DFT results

Lu3Ga5O12 in Ia-3d by DFT-HSE06 => cell volume per atom 11.3 Å³/atom
Mg2V4O9 in C2/c by DFT-r2SCAN => elongation of the crystal's equilibrium form 1.01, flatness of the equilibrium crystal shape 1.04, ⟨γ⟩_Wulff 1.275 J m-2, formation energy at a particle size of 5 nm -2.640 eV/atom, sphericity Ψ of the equilibrium particle shape 0.94
SnV4O12 in P2/c by DFT-HSE06 => cell volume per atom 14.0 Å³/atom
AlVO3 in R-3, start: r²SCAN by spin-polarised G₀W₀@r2SCAN => energy of the lowest unoccupied d state above the CBM (G0W0 from r2SCAN) 0.00 eV